First-principles data

Task: estimate the PBEsol result for the La_Sr defect in SrSiO3 (strontium metasilicate) (space group Pm-3m) (1 in 8).
Answer: computed width of the largest electronic gap close to E_F 2.743 eV and computed electronic gap between occupied and empty levels 0.000 eV

Task: estimate the LDA result for the (001) surface of MgCo4Sn6 (space group I-42m) (14.0 Å film) (remark: doubtful: it includes the strain energy of another functional's geometry).
Answer: surface energy 1.43 J/m^2

Q: What does r2SCAN give for the neutral Vac_Mo defect (site 1 of 4) in TaMo7 (space group P4/mmm) (32-atom cell, Ta-rich)?
A: The formation energy E_f is 4.04 eV.

Q: What does HISS+SOC give for Hf2Ni2Zn3 (space group C2/m)?
A: The DOS within ~0.2 eV of E_F is 0.382 states/eV per atom.